DFT results

compound & system & theory & remark & result \\
\hline
an adatom of Fe on free-standing monolayer 2H-MoTe2 & - & HSE06 & the same atoms are lower as another defect; such sites, shapes and spins missed their lab check & net spin moment (charge +1) 3 μB; distance from the Fe atom to its nearest neighbour, Te (charge +1) 2.59 Å; height of the Fe atom above the sheet's outer atomic plane (charge +1) 1.50 Å; Bader charge of the Fe atom (charge +1) 0.54 e; distance from the Fe atom to its nearest neighbour, Te (charge 0) 2.61 Å; height of the Fe atom above the sheet's outer atomic plane (charge 0) 1.56 Å \\
C vacancy near the SiO$_{2}$ interface on both polar faces of 4H-SiC (model 3) & interface 2: SiO$_{2}$ on the (000$\bar{1}$) C-polar face of 4H-SiC, site 3.2 Å into the 4H-SiC, 4 Si neighbours & HSE06 & one site in one model; involves a charge that breaks a bond of the interface's own & net spin moment (charge state 0) 0.00 μB; shortest distance across the vacancy, Si-Si (charge state 0) 2.41 Å \\